- La6As2P3Te [C2/m]: optB88-vdW V/N 29.6 A^3/atom
- Rb3K2LiSb2 [R-3m]: PBEsol (remark: doubtful) hole eff. mass (directional harmonic avg.) 1.348 mₑ
- Ta3Pb [I-42m]: HSEsol V/N 19.5 A^3/atom
- TiAlAuSe4 [I-4], on the lattice of AgAlTiSe4: optB88-vdW calculated minimum direct band gap 1.098 eV
- C4H6N6O3 [C2/c], at 3 GPa: HSE06+D3 calculated minimum direct band gap 3.505 eV
- KPbF3 [Pm-3m]: PBEsol+D3 compression modulus 51 GPa
- Pb3SnCo8Mn4 [Pm-3m], -0.8% uniaxial strain along [001]: r2SCAN DOS near EF (about ±0.4 eV) 0.588 states/eV per atom, spin polarisation near the Fermi level -9.39 %, maximum atom-resolved spin moment 3.581 Bohr magnetons
- half-Heusler TiNiGe [F-43m], +1.6% uniaxial strain along [111]: HSE06 calculated minimum direct band gap 1.748 eV, hole eff. mass (directional harmonic avg.) 0.717 mₑ, elastic strain energy 3.021 meV atom⁻¹, σ (uniaxial, tension positive) 4.097 GPa